First-principles data

Compound, System, Functional, Remark, Result
a single Co adatom on Ta(110) with In in a quarter of its top layer, -, transition-state theory on r2SCAN+rVV10, "not checked against measurements; functionals disagree on its spin; the added element's arrangement is assumed; the prefactor is assumed, and may be tenfold off", exchange rate per path with a surface atom at 25 °C 0.0017 s⁻¹; exchange rate per path with a surface atom at 100 °C 2.1 s⁻¹; exchange rate per path with a surface atom at 250 °C 6700 s⁻¹; exchange rate per path with a surface atom at 400 °C 590000 s⁻¹
V_O–2H complex near the interface of a-HfO2 on a-InGaZn4O7, at a depth of 2.7 Å in amorphous InGaZn4O7 from interface 1, HISS, one site in one model; includes a wider rearrangement of the stack; a lower structure may be missing; the passivant doesn't stay bonded at the defect; not checked against measurements, "defect passivation energy, H2 molecule reference, mid-gap Fermi level of amorphous InGaZn4O7 (negative = energy released) -3.92 eV"
AsH3 on Ru(0001)-(1×1)-H with H in fcc hollow sites, associative (non-dissociative) adsorption at 0.99 nm⁻², rev-vdW-DF2, -, minimum As-Ru distance between adsorbate As and surface Ru 2.58 Å
one Ag atom on defect-free freestanding single-layer 1T-HfSe2, at its landing site, r2SCAN+rVV10, the spin state depends on the k-mesh, atomic moment of silver by Hirshfeld analysis 0.01 μB; total magnetisation 1 μB
"breaking of the Sn-O bond in a cluster model of SnO2, Sn(OH)3-OSn(OH)3, on reaction with HF in the aqueous phase", "1 further explicit water, etchant at 1 mol/L, a path on which the metal first binds the new group", ωB97M-V/C-PCM//B3LYP-D4, "this method missed its lab check; the change with temperature is unreliable; the metal has fewer neighbors than in many solids, so may react far more easily than its film; the metal may hold too few waters; ωB97M-V's barriers on metals are below measured ones; forms with a further bridge, which can be much lower, were left out", log10 of the pseudo-first-order Eyring rate constant per bond in s⁻¹ at 80 °C and 1 mol/L etchant 2.6
gas-phase dissociation Ru(allyl)(cod) → Ru(allyl) + cod, "cod: 1,5-cyclooctadiene", PBE0-D3(BJ)//ωB97X-D3(BJ), not checked against measurements, dissociation energy at 0 K 3.13 eV
amorphous SiCN:H dielectric whose H atomic fraction is 39% (represented by Si36N22C28H54), "one HCl molecule, lowest-energy site in one cell, centered 2.69 Å from the nearest atom of the pristine glass, shortest H–H contact 1.48 Å", r2SCAN+rVV10, "not checked against measurements; the glass is a bond-switching model; for the intact gas, which may also react with the glass", "binding energy of the dissolved species in the host (free gas as zero, negative if bound) -0.48 eV; ZPE term in the dissolution energy 0.04 eV"
SiBr2Cl2 on the Mo/Si-terminated (110) surface of tetragonal MoSi2, -, detailed balance with unit sticking on rev-vdW-DF2, this method missed its lab check on binding energies, log10 of the desorption rate constant in s⁻¹ at 200 °C -6.7; log10 of the desorption rate constant in s⁻¹ at 300 °C -2.7; log10 of the desorption rate constant in s⁻¹ at 400 °C 0.1
(10-10) face of GaN with no preadsorbed species, "etch step (*N)2(*NH)GaCl → the surface without it + GaCl(g) (GaCl leaving; once the site has reacted with 1 HCl), 0.99 nm² surface cell", HSE06-D3(BJ)//r2SCAN+rVV10, it's only for a move to another site; the saddle covers only part of the step; the saddle may be that of another motion, calculated thin-slab band gap including surface states at the transition state 2.58 eV
Mo(110) (clean surface), "reaction Mo(NtBu)2(NMe2)2 → Mo(NtBu)(NMe2)2* + NtBu* (Mo(NtBu)2(NMe2)2 = bis(tert-butylimido)bis(dimethylamido)molybdenum) at a full inhibitor layer of trimethoxy(propyl)silane (bound by Si(nPr)(OMe)3 → SiC5H13O2* + CH2O* + ½ H2; 2.0 per nm²), less one molecule per cell,, 1.54 nm² supercell, gas pressure 10 Pa", transition-state theory on r2SCAN+rVV10, "not checked against measurements; a structure isn't fully relaxed; from a constrained structure, not a true saddle; the final products' energy is unknown; the inhibitors move aside, over an unknown barrier; the top may be a constrained point on the way into the layer; with estimated vibrations", "log10 of the net rate per site in s⁻¹ at 150 °C, ignoring competing reactions -37.4; log10 of the net rate per site in s⁻¹ at 250 °C, ignoring competing reactions -31.4; log10 of the net rate per site in s⁻¹ at 350 °C, ignoring competing reactions -27.3"
the gas-phase abstraction SiF4 + H → SiF3 + HF, -, ωB97X-D3(BJ), -, molar reaction entropy Δ_rS at T = 298 K and p = 1 bar 58.3 J/(mol K); ZPE contribution to the enthalpy of reaction 13.6 kJ mol⁻¹
low-density amorphous structure of InGaZnO4 at 5.24 grams per cubic centimetre, O atom (of those within 4 Å) whose 1s level changes most at an O vacancy (charge 0), LAK on r2SCAN geometries, such values missed their lab check; a learned potential made the glass; some sites aren't minima in HSE06; some sites include a lasting rearrangement of the glass, "mean magnitude of the ¹⁷O quadrupolar coupling constant C_Q over the 5 sites coordinated by 1 In and 2 Ga 4.57 MHz; size of the quadrupole coupling C_Q of ¹⁷O (mean over the 7 sites where it's bonded to 1 In, 1 Ga and 1 Zn) 4.08 MHz"
amorphous In-Ga oxide (In:Ga = 2:1), "O atom (bonded to 3 In and 1 Ga; to 2 In and 1 Ga without the defect; 2.83 Å from the defect) at an O vacancy holding one H (charge +1; as H on metal; the missing O was bonded to 3 In and 1 Ga; nearest metals In at 2.1 Å, Ga at 2.1 Å, In at 2.4 Å, In at 2.6 Å and In at 3.3 Å)", LAK on r2SCAN geometries, such values missed their lab check; a learned potential made the glass, electric quadrupole coupling constant C_Q of the O-17 nucleus 4.22 MHz
"Hf0.5Zr0.5O2 in the tetragonal P42/nmc structure with Mn replacing 9.38% of the cations, charge-balanced by vacancies on 4.69% of the O sites", "fully relaxed Zr15Hf14Mn3O61 supercell, one special quasi-random structure", r2SCAN+rVV10, "the tetragonal cell is distorted, and is tetragonal only on average; an electronic state is unsure", "volume per cation 33.14 Å³; spin-only net moment per cell, calculation started from ferromagnetic alignment 15 μB"
In2O3 in the amorphous phase, "O atom (bonded to 3 In; 3.51 Å from the defect) at interstitial H (charge -1; as H on metal; nearest metals In at 1.8 Å, In at 2.2 Å, In at 2.8 Å, In at 3.4 Å and In at 3.5 Å)", r2SCAN meta-GGA, such values missed their lab check; a learned potential made the glass; usually not the lowest form at this charge, electric quadrupole coupling constant C_Q of the O-17 nucleus 5.26 MHz; asymmetry parameter η of the electric field gradient tensor 0.34
gaseous CuClBr, name: bromochlorocopper, binary-encounter-Bethe (BEB) theory on Hartree-Fock orbitals with an ωB97M-V threshold, not checked against measurements; Hartree-Fock's electronic state may differ from DFT's, total ionization cross section at an incident electron energy of 12 eV 0.400 Å²; total ionization cross section at an incident electron energy of 15 eV 1.84 Å²; total ionization cross section at an incident electron energy of 20 eV 4.29 Å²; total ionization cross section at an incident electron energy of 30 eV 7.25 Å²; total ionization cross section at an incident electron energy of 50 eV 9.53 Å²; total ionization cross section at an incident electron energy of 70 eV 9.88 Å²